Simulation summary

According to DFT-r2SCAN, Pd6SbSn [Fm-3m, no. 225] has a shear elastic modulus of 54 GPa and an elastic modulus of 146 GPa. According to DFT-r2SCAN, Mo3RbS3 [P63/m, no. 176] has a volume of 22.7 A^3/atom. At the DFT-r2SCAN level, GaOsO4 [P-421m] shows a net magnetic moment μ of 0.00 Bohr magnetons per atom. According to DFT-HSE06, BiLuSe3 [P21/m, no. 11] has a calculated bandgap energy of 1.86 eV. According to r²SCAN+U, F2Mn [Aea2, no. 41] has a net magnetic moment μ of 0.00 Bohr magnetons per atom. At the DFT-PBE level, LiFeO2 [I-42d] shows a D_calc of 3.55 g/cm3, an energy relative to the most stable decomposition products of 2 meV per atom and an energy of cohesion of 4.86 eV/atom. Experimentally, LiFeO2 (cubic, Fm-3m) has a density of 4.368 g/cm³ (single crystal). According to r²SCAN+U, Sr3Fe2SiO8 [Pmc21] has a volume of 13.1 A^3/atom. According to r²SCAN+U, Mn2NbO6Sc [R3, no. 146] has a formation energy per atom of -2.87 eV/atom. According to r²SCAN+rVV10, Ag2AlLaS4 [I-42m, no. 121] has a volume of 21.2 A^3/atom. At the DFT-r2SCAN level, the (110) surface of V2Al [I4/mmm] shows a surface energy per unit area of 2.10 J m-2. At the DFT-PBE level, AlB2-type B2Sc shows a formation energy per atom of -0.84 eV/atom. Experiment gives it a formation enthalpy of -307 kJ/mol, or -1.061 eV/atom (AlB2 type, solution calorimetry). At the DFT-r2SCAN level, BeThN2 [R-3m] shows a volume of 16.4 A^3/atom. At the r²SCAN+rVV10 level, K2O12STi6 [C2/m, no. 12] shows a calculated band gap volume deformation potential of 0.59 eV, a pressure coefficient of the energy gap (dE_g/dp) of -15.4 meV per GPa and a calculated volume deformation potential of the minimum direct band gap of 0.59 eV. According to DFT-r2SCAN, CCr2Mo6N [Fm-3m, no. 225] has a formation energy per atom of 0.12 eV/atom. At the DFT-PBE level, EuPtSi3 [I4mm, no. 107] shows a D_calc of 7.90 g/cm3, an energy relative to the most stable decomposition products of -35 meV per atom, an energy of cohesion of 4.98 eV/atom and a D(E_F) of 0.48 per eV per atom. According to DFT-PBEsol, Ba4Bi4CdSr [I222, no. 23] has a D_calc of 6.40 g/cm3. According to DFT-r2SCAN, CoCuLaO5Sr [P4mm, no. 99] has a formation energy per atom of -2.24 eV/atom. At the DFT-r2SCAN level, ScAlSi [Cmcm] (no spin) shows a bulk modulus of 90 GPa. At the DFT-r2SCAN level, CaFe3O6 [C2/c, no. 15] shows a volume of 11.8 A^3/atom. At the DFT-PBE level, cubic CoF6Zr shows a net magnetic moment μ of 0.00 Bohr magnetons per atom. At the DFT-HSE06 level, MgMoO3(SeO3) [P213] shows a formation energy per atom of -1.77 eV/atom. At the DFT-HSE06 level, ClIPb [Pnma, no. 62] shows a calculated minimum direct band gap of 3.59 eV. According to DFT-r2SCAN, Al2LiO6Sb [R3, no. 146] has a volume of 9.4 A^3/atom. According to DFT-r2SCAN, PaCo2Be2 [I4/mmm] has a volume of 12.5 A^3/atom.